First-principles data

Within LDA, monoclinic Mg4Ca2Se3S3 (space group P2/c) (2/2 superlattice) (remark: doubtful: it includes the strain energy of another functional's geometry) is found to have an energy of formation of -1.76 eV per atom.
Within rSCAN, monoclinic PbSeS (space group P2/m) (1/1 superlattice) is found to have a median energy of the optical transitions of 3.598 eV.
Within PET-OMAD-S (machine-learned potential), hexagonal YSiGe (space group P6/mmm) (1/1 superlattice) is found to have an energy of formation of -0.59 eV per atom.
Within r²SCAN, tetragonal Al3Ru2 (space group I4/mmm) is found to have a volume of 13.5 Å³ per atom.